Si on C's site near the interface of SiO2 on 4H-SiC(1-100), 0.2 Å into the amorphous SiO2 from interface 2, at a site bonded to 1 O + 3 Si by hybrid DFT (HSE06) (remark: one site in one model; one charge is only metastable; this method missed its lab check) → E(-1/-2) − EV, with EV of amorphous SiO2 6.36 eV, conduction band minimum of amorphous SiO2 minus the (-1/-2) charge transition level 1.11 eV
bare AlN(10-10) surface, ordered monolayer of the thiol C11H22S (R-SH → RS* + H*, R = undec-10-enyl, H* on a surface anion), packing density 4.32 molecules/nm², 2 per supercell by BEEF-vdW on rev-vdW-DF2 geometries (remark: this kind of calculation missed its lab check; such changes were mostly too negative) → coating-induced vacuum level shift without band bending 0.00 eV
aqueous-phase Hf–O bond scission by HF + H3O⁺ in the HfO2 model cluster HfF3-OHf(OH)3, 3 additional explicit water molecules, 1 M preassociated etchant, incoming ligand binds to the metal first by r²SCAN-D4/SMD//B3LYP-D4 (remark: this method missed its lab check; the change with temperature is unreliable; the metal has fewer neighbors than in many solids, so may react far more easily than its film; the metal may hold too few waters; ωB97M-V's barriers on metals are below measured ones; forms with a further bridge, which can be much lower, were left out) → log10 of the Eyring rate constant per bond (s⁻¹) at 80 °C and 1 M preassociated etchant 6.4
near-interface N_O in an a-Al2O3/a-In3GaZn2O8 stack, mixed Al/Ga/In coordination (1/1/1), 0.1 Å inside a-In3GaZn2O8 from interface 1 by DFT (r2SCAN) (remark: one site in one model; the glass itself may hold the carrier; includes a wider rearrangement of the stack; not converged with the cell's size; an unsure charge correction; its depth differs with its charge; the same calculation in HSE06 missed its lab check) → E(+5/+4) − EV, with EV of amorphous In3GaZn2O8 0.21 eV, E(+4/+3) − EV, with EV of amorphous In3GaZn2O8 1.12 eV
CHOH on the (110) surface of molybdenum precovered with 1.7 (CH3)3CN species per nm², 1.75 nm² surface supercell by RPBE//rev-vdW-DF2 (remark: the same calculation in rev-vdW-DF2 missed its lab check on clean surfaces) → E_f [CH4(g)/H2O(g)/H2(g) reference] 1.72 eV
α-cristobalite SiO2(101) with 4.9 single silanols per nm², reaction O-H* + SbI3 → O-SbI2* + HI (first ligand exchange), 1.63 nm² cell by HSE06-D3(BJ)//r²SCAN+rVV10 (remark: not checked against measurements) → adsorption energy prior to reaction, negative for binding -1.03 eV, overall reaction energy, from separated reactants to separated products 0.31 eV, reaction energy ΔE, separated reactants → separated products, at the most favorable site found 0.14 eV, E(adsorbed products) − E(separated reactants), before desorption -0.18 eV, desorption energy E_des (gaseous product) 0.49 eV
alpha-quartz germanium dioxide, F-Hf pair (F_O–Hf_Ge), charge 0, spin 1/2, about C1 symmetry, nucleus: O with 1 Ge at 1.73 Å and 1 Hf at 1.93 Å, 3.39 Å from the atom with the most spin by r²SCAN on HSE06 geometries (remark: this charge is never the stable one) → e²qQ/h for ¹⁷O -5.43 MHz, Voronoi spin population of the atom 0.026 electrons
bare ZrN(100), ordered monolayer of the phosphonic acid C4H11O3P (R-PO(OH)2 → RPO3H* + ½ H2, R = butyl) by r²SCAN+rVV10 on rev-vdW-DF2 geometries (remark: not checked against measurements; a small difference, which magnifies errors) → grafting energy per additional molecule between grafting densities of 3.18 and 3.82 nm⁻² (negative = favourable) -4.2 eV, grafting energy per additional molecule between grafting densities of 3.82 and 4.77 nm⁻² (negative = favourable) -4.5 eV
amorphous gallium-zinc oxide (2:1 Ga:Zn), O vacancy with one H 3.6 Å away (charge 0; as H on metal; the missing O was bonded to 2 Ga and 1 Zn; the metals nearest to the vacant site are Ga at 1.6 Å, Ga at 1.8 Å, Zn at 2.1 Å, Ga at 3.2 Å and Ga at 3.3 Å) by LAK on r²SCAN geometries (remark: not checked against measurements; a learned potential made the glass; this form is never the stable one in HSE06) → overall ESR hyperfine broadening from In, Ga and H nuclei (standard deviation σ) 52.3 mT, square root of the second central moment of the full EPR spectrum due to In, Ga and H hyperfine interactions without the nucleus contributing most 31.4 mT, normalized participation ratio of the spin density (~170-atom cell) 0.047
amorphous In-Ga oxide (In:Ga = 3:1), O atom (neighbours Ga at 1.93 Å (which has 5 O), In at 2.12 Å (6 O), In at 2.16 Å (6 O), In at 2.33 Å (5 O); 2.7 Å from the defect) at an O vacancy holding one H (charge +1; as H on metal; the missing O was bonded to 3 In and 1 Ga; nearest metals In at 2.1 Å, Ga at 2.2 Å, In at 2.2 Å, In at 2.5 Å and In at 3.4 Å) by DFT (r2SCAN) (remark: such values missed their lab check; a learned potential made the glass) → ¹⁷O quadrupole coupling constant (C_Q) 1.90 MHz, EFG asymmetry parameter η 0.15
beta-silicon nitride, Al-C pair (Al_Si–C_Si), most favourable atomic arrangement for each defect charge by DFT (r2SCAN) (remark: not checked against measurements) → relaxation volume ΔV_rel of the 0 charge state -0.2 Å³
hydroxylated hexagonal La2O3(0001), with 10.0 OH per nm², reaction O-AlMe2* + H2O → O-AlMe(OH)* + CH4 (co-reactant's ligand exchange; following O-H* + AlMe3 → O-AlMe2* + CH4; the grafted Al is bonded to one O and one OH of the surface), 1.20 nm² cell by transition-state theory on rev-vdW-DF2//r²SCAN+rVV10 (remark: r2SCAN+rVV10 missed its lab check on barriers; a higher saddle may lie on the way; the barrier may be largely the molecule's release from another site) → log10 r (r in s⁻¹ per free site), from the gas phase at 1 Torr and 200 °C -0.4, log10 r (r in s⁻¹ per free site), from the gas phase at 1 Torr and 300 °C 0.0, log10 r (r in s⁻¹ per free site), from the gas phase at 1 Torr and 400 °C 0.3, log10(k/s⁻¹) from the adsorbed state at 100 °C -1.5, log10(k/s⁻¹) from the adsorbed state at 200 °C 1.6, log10(k/s⁻¹) from the adsorbed state at 300 °C 3.6